First-principles data

Ga3AlN2As2 in No. 8 / DFT (LDA) / DOS within ~0.2 eV of E_F: 0.132 states/eV per atom
Sc2S in No. 194 / DFT-r2SCAN / DOS within ~0.2 eV of E_F: 1.611 states/eV per atom / isotropically averaged Drude plasma energy: 3.227 eV / ω_p (basal plane): 2.902 eV / intraband plasma frequency ω_p (E ∥ c): 3.795 eV / direction-averaged resistivity scaling figure of merit (ρ_0λ): 10.68 10⁻¹⁶ Ω m² / in-plane ρλ product: 13.29 10⁻¹⁶ Ω m²
SrMg2Pb2 in No. 139 / DFT-HSE06 (remark: doubtful) / DOS within ~0.2 eV of E_F: 0.384 states/eV per atom
W3Ru in No. 71 / DFT-r2SCAN / DOS within ~0.2 eV of E_F: 0.759 states/eV per atom / average v_F: 4.520 10⁵ m/s
1T-vanadium(IV) selenide, ε_biax = +0.8% in the (0001) plane / r2SCAN+D3(BJ) / DOS within ~0.2 eV of E_F: 0.536 states/eV per atom / average v_F: 1.787 10⁵ m/s / degree of spin polarisation around E_F: 83.76 % / maximum atom-resolved spin moment: 1.316 Bohr magnetons / energy relative to the unstrained structure: 1.124 meV/atom / average in-plane stress (σ_xx + σ_yy)/2 (tensile > 0): 1.028 GPa
Fe7Al2 in P-3m1, at 9 GPa / PBEsol+SOC / DOS within ~0.2 eV of E_F: 0.872 states/eV per atom / maximum atom-resolved spin moment: 2.286 Bohr magnetons / maximum on-site orbital magnetic moment (absolute value): 0.064 Bohr magnetons
VTiCN in No. 109 / DFT-r2SCAN / DOS within ~0.2 eV of E_F: 0.483 states/eV per atom
Y2Ir2Cu in No. 71, [010] axis strained by -4.5%, remaining dimensions unchanged / r2SCAN+SOC / DOS within ~0.2 eV of E_F: 0.674 states/eV per atom / energy relative to the unstrained structure: 29.28 meV/atom / uniaxial stress (tension positive): -11.32 GPa
YNi2Ga in No. 194 / DFT-HSE06 / DOS within ~0.2 eV of E_F: 0.398 states/eV per atom
Hf2CSe in No. 160 / DFT-PBEsol / DOS within ~0.2 eV of E_F: 0.120 states/eV per atom / G_VRH: 126.8 GPa / Young's modulus (Voigt–Reuss–Hill average): 306.3 GPa / elastic stiffness c11: 322.4 GPa / elastic stiffness c12: 80.12 GPa / elastic stiffness c13: 108.3 GPa
Mn2AlGe in I4mm, +2% uniaxial strain along [110] / HSEsol (remark: doubtful: the average over energy may be far from the value at the Fermi level itself, and can even change the other way) / DOS within ~0.2 eV of E_F: 0.240 states/eV per atom
NbMo2Pt in No. 123 / TM / DOS within ~0.2 eV of E_F: 1.011 states/eV per atom / average v_F: 5.060 10⁵ m/s
CaRuNiSi2 in No. 119 / DFT-r2SCAN / DOS within ~0.2 eV of E_F: 0.338 states/eV per atom / isotropically averaged Drude plasma energy: 4.310 eV / ω_p (basal plane): 4.016 eV / intraband plasma frequency ω_p (E ∥ c): 4.845 eV / direction-averaged resistivity scaling figure of merit (ρ_0λ): 15.96 10⁻¹⁶ Ω m² / in-plane ρλ product: 17.54 10⁻¹⁶ Ω m²
V2CuS4 in No. 44 / DFT-r2SCAN / DOS within ~0.2 eV of E_F: 0.670 states/eV per atom
Ge7C in No. 38, ε_biax = +1.6% in the (001) plane / DFT (LDA) / DOS within ~0.2 eV of E_F: 0.107 states/eV per atom / energy relative to the unstrained structure: 4.619 meV/atom / average in-plane stress (σ_xx + σ_yy)/2 (tensile > 0): 2.319 GPa
CoAu2CuSn2 in No. 71, [100] axis strained by +1.5%, remaining dimensions unchanged / TASK (remark: not the ground state; doubtful: the run may have ended in a false, metastable or unconverged electronic or spin state) / DOS within ~0.2 eV of E_F: 0.533 states/eV per atom / degree of spin polarisation around E_F: -48.05 % / maximum atom-resolved spin moment: 1.703 Bohr magnetons
kotulskite (palladium monotelluride), ε_biax = +1% in the (0001) plane / DFT-r2SCAN / DOS within ~0.2 eV of E_F: 0.517 states/eV per atom / average v_F: 5.823 10⁵ m/s / energy relative to the unstrained structure: 2.098 meV/atom / average in-plane stress (σ_xx + σ_yy)/2 (tensile > 0): 1.584 GPa
Pt3Ni2Au in No. 123 / vdW-DF-C09 / DOS within ~0.2 eV of E_F: 1.389 states/eV per atom / degree of spin polarisation around E_F: -30.62 % / maximum atom-resolved spin moment: 0.586 Bohr magnetons
SbB3P2As2 in No. 156, using the AlB3P2As2 cell parameters / rev-vdW-DF2 / DOS within ~0.2 eV of E_F: 0.343 states/eV per atom
Hf2ZrSeTe5 in P3m1, at 2 GPa / HISS+SOC / DOS within ~0.2 eV of E_F: 0.135 states/eV per atom
LaIr2Al2 in No. 139 / DFT-HSE06 / DOS within ~0.2 eV of E_F: 0.434 states/eV per atom
Ba2SrZn in P4mm / vdW-DF3-opt2 / DOS within ~0.2 eV of E_F: 1.271 states/eV per atom / average v_F: 3.052 10⁵ m/s
Au2Al in No. 36 / LAK / DOS within ~0.2 eV of E_F: 0.252 states/eV per atom
Y2CuZnBi2O2 in P-4m2 / BEEF-vdW / DOS within ~0.2 eV of E_F: 0.154 states/eV per atom